LDA gives corundum-type V2O3 (R-3c) (-1.2% isotropic strain within the (10-10) plane) a N(E) within ~0.2 eV of EF of 0.745 states/eV per atom, a spin polarization ratio near the Fermi energy of 51.81 % and a maximum local spin moment of 1.300 Bohr magnetons. Measurements on unstrained V2O3 (R-3c) find an ordered moment of 1.2 μB (for V). PBEsol predicts that Sr2Mn2OTe2F2 (I4/mmm) (-0.5% uniaxial strain along [110]) has a maximum local spin moment of 3.763 Bohr magnetons, a strain-induced change in total energy of 0.145 meV/atom and an axial stress under uniaxial loading (tensile positive) of -0.418 GPa. SCAN+rVV10 predicts that Hf2ZrS4Te2 (P3m1) (at 1 GPa) has a N(E) within ~0.2 eV of EF of 0.233 states/eV per atom. r2SCAN gives Tl2ZrF6 (P-3m1) (+2% biaxial strain in the (0001) plane) a cell parameter a of 6.242 Å, a cell length c of 4.714 Å, a D_calc of 6.410 g/cc, a mean NN distance of 2.190 Å, a minimum first-shell distance around F of 2.020 Å and a distance from fluorine to the furthest atom in its first coordination sphere of 2.020 Å. SCAN predicts that Ag2NaCl3 (Immm) (remark: doubtful: it includes the strain energy of another functional's geometry) has a formation energy per atom of -1.02 eV/atom. r2SCAN predicts that L21 AlRu2Ta has a volume of 14.6 Å3/atom. LDA gives SnMgPbTe3 (Imm2) a formation energy per atom of -0.47 eV/atom. PBEsol predicts that PoGa2S4 (I4/m) (remark: without LO-TO splitting) has a highest Γ-point phonon frequency of 393 1/cm. PET-MAD-S 1.6 (machine-learned potential) gives NbW2Mo (Fm-3m) a speed of sound (longitudinal, polycrystalline) of 4.562 km/s, a vt (polycrystal) of 2.364 km/s and a Debye temperature ΘD from the average sound velocity of 310.3 K. r2SCAN+D3(BJ) gives WC-type NbN (P-6m2) (-1% uniaxial strain along [11-20]) a calculated VBM–CBM gap of 0.00 eV. In the lab, unstrained NbN (phase not stated) shows a band gap of 0 eV (a metal, no gap). B1WC gives HfTi3Ge2C6 (P3m1) (on the lattice of HfTi3Si2C6) a calculated direct band gap of 1.701 eV. rVV10 gives AgCaTeCl (R-3m) a bulk elastic modulus of 44 GPa. LDA predicts that Ca2AsPS6 (R3) has a bulk elastic modulus of 30 GPa. PET-OMat-S (machine-learned potential) predicts that TiNiCuAl (P63mc) has a lowest Γ-point phonon frequency excluding acoustic modes (imaginary reported as negative) of 100.0 1/cm. CHGNet 0.3.0 (machine-learned potential) gives TiCrSi3C5 (P3m1) (-0.5% isotropic strain within the (0001) plane) a volume of 10.9 Å3/atom. HSE06 predicts that ZnGaScO4 (R3m) (keeping the InGaZnO4 lattice) has a calculated direct band gap of 4.045 eV.